First-principles data

Compound & Space group & Functional & Result \\
\hline
orthorhombic La3Nb3O11 & Pnnn & HSE06 & calculated VBM–CBM gap 1.13 eV \\
orthorhombic AgInZrSe2S2 & Imma & r²SCAN & ρ_calc 5.24 g/cm3; formation energy ΔE_cp relative to the most competing phases 82 meV atom⁻¹; cohesive energy E_c 4.12 eV per atom \\